Calculated properties

revTPSS gives nickel carbonate (NiCO3) (space group R-3c) a computed band gap E_g of 2.2 eV.